Calculations on hexagonal LuInTe<sub>2</sub> in P6<sub>3</sub>/mmc, No. 194 with r2SCAN+rVV10 yield a density ρ of 7.03 g/cm^3, a ΔE vs. competing phases of 29 meV atom⁻¹, an E<sub>coh</sub> of 4.11 eV atom⁻¹ and a N(E<sub>F</sub>) of 0.02 per eV per atom.
Calculations on orthorhombic TlFeCl<sub>3</sub>F in Amm2, No. 38 with r2SCAN+U+rVV10 yield an E<sub>f</sub> of -1.41 eV atom⁻¹.
With r2SCAN+rVV10, we obtain for cubic Ac<sub>2</sub>CdTe<sub>4</sub> in Fd-3m, No. 227 a shear modulus of 11 GPa and a Young's modulus E of 29 GPa.
Calculations on Zn2SiSe4 in I-42m with HSEsol yield a net magnetization of 0.00 μB per atom.
With r2SCAN meta-GGA, we obtain for Sr2NiMnO6 in Fm-3m a net magnetization of 0.38 μB per atom.
Calculations on tetragonal Cs<sub>4</sub>Rb<sub>3</sub>Ni<sub>2</sub>F<sub>11</sub> in I4/mmm, No. 139 with r2SCAN meta-GGA yield a density ρ of 4.68 g/cm^3, a ΔE vs. competing phases of 11 meV atom⁻¹ and an E<sub>coh</sub> of 3.94 eV atom⁻¹.
Calculations on tetragonal Zn<sub>4</sub>TeS<sub>3</sub> in I-42m, No. 121 with r2SCAN+rVV10 yield a density ρ of 4.73 g/cm^3, a ΔE vs. competing phases of 40 meV atom⁻¹ and an E<sub>coh</sub> of 3.13 eV atom⁻¹.
Calculations on tetragonal Mn<sub>3</sub>Pd<sub>2</sub>F<sub>10</sub> in P-42<sub>1</sub>m, No. 113 with r2SCAN+U yield a theoretical lowest direct bandgap of 1.48 eV.